{"compound": "La3BiO6(30-2) surface", "space_group": "#14", "method": "r2SCAN", "surface energy per unit area [J/m2]": 0.58}